First-principles data

Calculations on Al4S4TeSe (space group Cm) with rVV10 yield an electron effective mass m* of 0.73 mₑ. Calculations on In<sub>3</sub>LiP<sub>2</sub>Se<sub>2</sub> (space group P-4m2) with MACE-MPA-0 (machine-learned potential) (remark: without LO-TO splitting) yield a highest phonon wavenumber at q = 0 (without LO–TO splitting) of 331 cm⁻¹. Calculations on AlGaN<sub>3</sub>Sc (space group I4mm) with PET-OMat-S (machine-learned potential) yield an arithmetic mean of the Voigt and Reuss shear moduli of 141.9 GPa, a modulus of elasticity (Hill average) of 347.4 GPa, an elastic constant C<sub>11</sub> of 419.8 GPa, an elastic constant C<sub>12</sub> of 40.56 GPa, an elastic constant C<sub>13</sub> of 157.1 GPa and an elastic constant C<sub>33</sub> of 344.9 GPa. Calculations on CuF<sub>6</sub>LiSr (space group P312) (+1.5% [1-100] uniaxial strain) with PBEsol yield a maximum local spin moment of 1.128 μ_B, an E(ε) − E(0) of 0.482 meV atom⁻¹ and a uniaxial stress (tension positive) of 0.784 GPa.